Computed values

Crystal; Space group; System; Method; Remark; Result
amorphous hydrogenated silicon carbide (a-SiC:H) containing 42 at.% hydrogen (Si40C44H60 model); -; one CH4 molecule, most stable site in a single supercell, center 2.35 Å from the nearest unperturbed host atom, shortest guest–host distance d(H–H) = 1.90 Å; r2SCAN+rVV10; "not checked against measurements; the glass is a bond-switching model"; "solution energy (relative to the free gas, negative if bound) -0.13 eV; zero-point energy correction to the solution energy 0.06 eV"
Al; Fm-3m; interstitial H, most stable site, H taken from H2 gas; r2SCAN+rVV10 on rescaled r2SCAN geometries; -; "E_sol (no ZPE) 0.81 eV; solution energy E_sol with r²SCAN ZPE 0.85 eV"
interstitial Zn atom in amorphous SiOC with 9% C and no H; -; charge state 0, ground-state site in each structural model, averaged over models; HSE06 on r2SCAN geometries; "not checked against measurements; the glass is a bond-switching model"; E_sol (ref. free Zn atom) -0.23 eV
ruthenium monosilicide; Pm-3m; fluorine trapped by the ruthenium vacancy, F neighboring 3 Si and 1 Ru, vacancy creation included, reference states: F2(g) for added F, elemental ruthenium for removed Ru; PBEsol on rescaled r2SCAN geometries; not checked against measurements; "E_sol (no ZPE) 1.59 eV; solution energy E_sol with r²SCAN ZPE 1.60 eV"
ruthenium aluminide; Pm-3m; Zn-for-Ru substitution (ZnRu); DFT-r2SCAN; not checked against measurements; heat of solution of zinc (references: bulk Zn and bulk Ru) 0.32 eV
amorphous phase of Ga2O3; -; one H2 molecule, energetically preferred site in one glass model, centered 2.31 Å from the nearest atom of the unperturbed network, closest approach H–O at 2.18 Å; r2SCAN+rVV10; "not checked against measurements; a learned potential made the glass; for the intact gas, which may also react with the glass; a lower site may be missing"; "solution energy (relative to the free gas, negative if bound) 0.26 eV; zero-point energy correction to the solution energy 0.14 eV"
interstitial Sn atom in organosilicate glass (SiCOH) with 25% CH2 bridges; -; charge state +1, EF at midgap, averaged over the lowest-energy site of each cell; r2SCAN+rVV10 on r2SCAN geometries; "not checked against measurements; the glass is a bond-switching model"; "solution energy with respect to elemental bulk Sn 2.48 eV; E_sol (ref. free Sn atom) -0.91 eV"
ditantalum nitride; P-31m; Mn-for-N substitution (MnN), lowest-energy inequivalent site; RPBE on r2SCAN geometries; not checked against measurements; solution energy of Mn relative to bulk Mn and N2 6.01 eV
tantalum disilicide; P6_222; Mo-for-Si substitution (MoSi); optB86b-vdW on r2SCAN geometries; not checked against measurements; heat of solution of molybdenum (references: bulk Mo and bulk Si) 2.22 eV
a-SiCN:H (39 at.% H, Si36N22C28H54); -; one NH3 molecule, energetically preferred site in one glass model, centered 2 Å from the nearest atom of the unperturbed network, closest approach N–H at 1.91 Å; r2SCAN on r2SCAN+rVV10 geometries; "not checked against measurements; the glass is a bond-switching model"; solution energy (relative to the free gas, negative if bound) -0.35 eV
titanium carbide; Fm-3m; Ag-for-C substitution (AgC), chemical-potential range limited by precipitation of the pure elements or by vacancies forming spontaneously, without other compounds as competing phases; DFT-r2SCAN; not checked against measurements; "E_sol(Ag), Ti-rich, μ_Ag = E_bulk(Ag) 4.43 eV; E_sol(Ag), C-rich, μ_Ag = E_bulk(Ag) 5.23 eV"
interstitial Mg in amorphous Si2N2O; -; charge state 0, ground-state site in each structural model, averaged over models; PBEsol on r2SCAN geometries; "not checked against measurements; a learned potential made the glass; the guest binds to a flaw of the glass in some cells; the glass settled further in some cells; this method may prefer other sites"; "solution energy with respect to elemental bulk Mg -0.87 eV; E_sol (ref. free Mg atom) -2.58 eV"
dititanium nitride; P4_2/mnm; carbon trapped by the titanium vacancy, C coordination: 6 Ti + 1 N, incl. E_f(V_Ti) vs. elemental Ti, C source: CH4, H2 released; DFT-r2SCAN; not checked against measurements; "E_sol (no ZPE) 4.44 eV; ZPE-corrected solution energy 3.89 eV"
an extra Cd atom in amorphous Al2O3; -; charge +2, Fermi level at mid-gap, mean over cells' lowest sites; r2SCAN+rVV10 on r2SCAN geometries; "not checked against measurements; a learned potential made the glass"; "solution energy with respect to elemental bulk Cd 1.05 eV; E_sol (ref. free Cd atom) -0.28 eV"
densified a-SiO2; -; one CO2 molecule, energetically preferred site in one glass model, centered 2.48 Å from the nearest atom of the unperturbed network, closest approach C–O at 2.58 Å; r2SCAN on r2SCAN+rVV10 geometries; "not checked against measurements; the glass is a bond-switching model"; solution energy (relative to the free gas, negative if bound) 0.28 eV
interstitial Mo in amorphous Zr41Si11N48; -; initial guess: largest voids, structure relaxed, mean across sites; PBEsol on r2SCAN geometries; "not checked against measurements; a learned potential made the glass; the glass settled further at some sites"; solution energy with respect to elemental bulk Mo 0.78 eV